Compound & Space group & Functional & Result \\
\hline
LuAgSn & P63mc & r²SCAN & closest Ag–Sn contact distance 2.79 Å; closest Lu–Ag contact distance 2.98 Å \\
Mg2ZnSi2 & P-1 & r²SCAN & spectral reflectance R(λ) at 450 nm 64 %; spectral reflectance R(λ) at 550 nm 56 %; spectral reflectance R(λ) at 633 nm 53 %; spectral reflectance R(λ) at 650 nm 52 % \\
sodium magnesium manganese oxide (NaMgMn₂O₄) & No. 2 & r2SCAN+U & 3d-projected electron count per Mn site in the occupied bands 5.1; DOS-weighted average of E − E_VBM over occupied Mn 3d states -3.46 eV; 2p-projected electron count per O site in the occupied bands 5.3; DOS-weighted average of E − E_VBM over occupied O 2p states -3.73 eV \\
Hf-Nb-Mn compound HfNb₄Mn₅ & No. 123 & r²SCAN & imaginary dielectric function ε2 (interband only) at 3 eV 28; imaginary dielectric function ε2 (interband only) at 5 eV 14 \\
Zr-Co-Zn compound Zr₂Co₂Zn & No. 127 & r²SCAN & 4d-projected electron count per Zr site in the occupied bands 3.3; barycentre of the filled part of the Zr 4d band referenced to the Fermi energy -2.22 eV; 3d-projected electron count per Co site in the occupied bands 7.9; barycentre of the filled part of the Co 3d band referenced to the Fermi energy -2.22 eV; 3d-projected electron count per Zn site in the occupied bands 9.9; barycentre of the filled part of the Zn 3d band referenced to the Fermi energy -7.05 eV \\
gallium hafnium sulfide (GaHf₄S₈) & No. 216 & r²SCAN & formation energy per atom -1.58 eV atom⁻¹ \\
KIrAsO₆ & No. 149 & r²SCAN & closest As–O contact distance 1.85 Å; closest Ir–O contact distance 1.93 Å; closest K–O contact distance 2.73 Å \\
thallium lead plutonium chloride (TlPb₂PuCl₈) & No. 47 & HSE06 & calculated Eg^dir 3.19 eV \\